First-principles data

crystal  space group  system  method  remark  result  experiment
Pd<sub>4</sub>Al  P2<sub>1</sub>3, cubic  -  LDA  -  density of states within about 0.4 eV of the Fermi energy 0.718 states/eV per atom  -
Fe<sub>4</sub>Co<sub>3</sub>  -  (001) slab, ~10 Å thick ({100} of the parent cubic lattice), outermost Fe replaced by Cr  PBEsol  -  nearest-neighbor distance averaged over all atoms 2.434 Å; out-of-plane distance between the outermost atoms 8.528 Å; distance from a substituent to the closest unsubstituted atom of the slab 2.453 Å  -
K2CdGeSeS3  Cm  -  HSE06  doubtful  electron band mass 0.29 m_0  -
TiAl2  I41/amd  Mg substituting for Ti, 25% Mg  revTPSS  -  density of states within about 0.4 eV of the Fermi energy 0.428 states/eV per atom  -
RbNaLiAsCl<sub>6</sub>  R3, rhombohedral  -  PBEsol  -  electron band mass 1.23 m_0  -
CaMnP2O7  P-1  N substituting for O (site 7 of 7), 1 in 28  PBEsol  -  total spin moment per cell 19 Bohr magnetons  -
ordered MgS<sub>0.25</sub>Te<sub>0.75</sub>  Pmn2<sub>1</sub>, orthorhombic  O<sub>S</sub>, 1/4 substitution  PBEsol  -  substitutional energy -1.69 eV  -
GdSiO  C2/m, monoclinic  Gd<sub>i</sub><sup>0</sup>, relative to the pure elements, supercell of 24 atoms  r2SCAN  -  defect formation enthalpy ΔH<sub>f</sub> 4.76 eV  -
1T-CoSe<sub>2</sub>  -  two-dimensional structure, 1L  HSE06  -  calculated bandgap 0.00 eV  bulk CoSe2 (phase not stated): band gap 0 eV (a metal, no gap)
Sn2Ge5Si  P1  -  LDA  -  density of states within about 0.4 eV of the Fermi energy 0.071 states/eV per atom  -
Mg<sub>2</sub>SnGeN<sub>4</sub>  Pmn2<sub>1</sub>, orthorhombic  Si<sub>Sn</sub>, 1/4 substitution  r2SCAN  -  length of lattice vector a 6.431 Å; unit cell dimension b 5.821 Å; lattice parameter c 5.266 Å; average bond length at the dopant site (4 nearest neighbors) 1.790 Å; per-atom volume change ΔV/V<sub>0</sub> -3.280 %  -
HfPt<sub>4</sub>In  P2<sub>1</sub>/m, monoclinic  Ar<sub>i</sub><sup>0</sup>, 24-atom simulation cell  HSE12  -  density of states within about 0.4 eV of the Fermi energy 0.202 states/eV per atom  -